Calculated properties

Q: What does r²SCAN give for Ni replacing Rh (8-fold site) in Ga3Rh4Sc [R-3m, #166] (site fraction 1/16)?
A: The lattice parameter along the a axis is 4.312 angstrom, the unit-cell edge length c is 20.98 angstrom, the average bond length at the dopant site (8 nearest neighbors) is 2.599 angstrom and the atomic volume change ΔΩ/Ω0 is -0.500 %.

Q: What does r²SCAN give for Sr replacing Y in Al2ScYN4 [R3m, #160] (site fraction 1/4)?
A: The lattice parameter along the a axis is 3.112 angstrom, the unit-cell edge length c is 30.66 angstrom, the average bond length at the dopant site (6 nearest neighbors) is 2.432 angstrom and the atomic volume change ΔΩ/Ω0 is 1.065 %.

Task: estimate the r²SCAN result for Mn replacing Ni in Zn3Ni2IrZr3 [P-62m, #189] (site fraction 1/6).
Answer: lattice parameter along the a axis 7.077 angstrom, unit-cell edge length c 3.301 angstrom, average bond length at the dopant site (9 nearest neighbors) 2.650 angstrom and atomic volume change ΔΩ/Ω0 0.130 %

Q: What does r²SCAN give for K2PbCr2O8 [R-3m]?
A: The lattice parameter along the a axis is 5.693 angstrom and the unit-cell edge length c is 20.89 angstrom.

Task: estimate the r²SCAN result for ordered AgBr0.75I0.25 [I-42m, #121].
Answer: lattice parameter along the a axis 6.328 angstrom and unit-cell edge length c 12.63 angstrom

Task: estimate the r²SCAN result for Al2Ga3N4P [Cm, #8].
Answer: lattice parameter along the a axis 10.86 angstrom, b lattice parameter 3.284 angstrom and unit-cell edge length c 8.047 angstrom

Q: What does r²SCAN give for InCu5Au6 [P2/m, #10]?
A: The lattice parameter along the a axis is 4.499 angstrom, the b lattice parameter is 6.134 angstrom, the unit-cell edge length c is 6.784 angstrom, the mass density is 14.55 g cm⁻³, the mean NN distance is 2.661 angstrom and the interaxial angle β in the conventional cell is 100.3 deg.

Q: What does r²SCAN give for Nb replacing Zr in GaZr2N [P6_3/mmc, #194] (site fraction 1/16)?
A: The lattice parameter along the a axis is 3.251 angstrom, the unit-cell edge length c is 13.95 angstrom, the average bond length at the dopant site (3 nearest neighbors) is 2.223 angstrom and the atomic volume change ΔΩ/Ω0 is -0.941 %.

Q: What does r²SCAN give for Sb replacing P in ScBaP2O8 [P-3m1, #164] (site fraction 1/6)?
A: The lattice parameter along the a axis is 5.371 angstrom, the unit-cell edge length c is 7.424 angstrom, the average bond length at the dopant site (4 nearest neighbors) is 1.860 angstrom and the atomic volume change ΔΩ/Ω0 is 3.551 %.

Task: estimate the r²SCAN result for Ge replacing Si (next to 2 Hf, 2 Mo and 2 Pt) in Pt4MoHfSi6 [Pm, #6] (site fraction 1/12).
Answer: lattice parameter along the a axis 5.541 angstrom, b lattice parameter 3.558 angstrom, unit-cell edge length c 9.397 angstrom, average bond length at the dopant site (6 nearest neighbors) 2.567 angstrom and atomic volume change ΔΩ/Ω0 0.599 %

Task: estimate the r²SCAN result for InNiBi [F-43m].
Answer: lattice parameter along the a axis 6.385 angstrom, mass density 9.761 g cm⁻³, mean NN distance 2.765 angstrom and shortest interatomic contact 2.765 angstrom

Q: What does GGA-PBEsol give for Cd replacing Fe (next to 8 Fe) in D03 AlFe3 (site fraction 1/24)?
A: The lattice parameter along the a axis is 5.703 angstrom, the average bond length at the dopant site (8 nearest neighbors) is 2.527 angstrom and the atomic volume change ΔΩ/Ω0 is 2.362 %.

Task: estimate the GGA-PBEsol result for Sn5Mg [P-62m, #189].
Answer: lattice parameter along the a axis 5.685 angstrom, unit-cell edge length c 5.429 angstrom, mass density 6.752 g cm⁻³, mean NN distance 3.248 angstrom and shortest interatomic contact 3.213 angstrom

Task: estimate the r²SCAN result for MoHf2Si2 [P4/mbm, #127].
Answer: lattice parameter along the a axis 6.651 angstrom, unit-cell edge length c 3.744 angstrom, mass density 10.21 g cm⁻³, mean NN distance 2.538 angstrom and shortest interatomic contact 2.395 angstrom

Q: What does r²SCAN give for La replacing Y in Rh3Y2Ge [R-3m, #166] (site fraction 1/8)?
A: The lattice parameter along the a axis is 5.591 angstrom, the unit-cell edge length c is 11.85 angstrom, the average bond length at the dopant site (16 nearest neighbors) is 3.202 angstrom and the atomic volume change ΔΩ/Ω0 is 0.946 %.

Q: What does r²SCAN give for Cd7HgSe7Te [Cm]?
A: The lattice parameter along the a axis is 29.59 angstrom, the b lattice parameter is 4.382 angstrom and the unit-cell edge length c is 7.582 angstrom.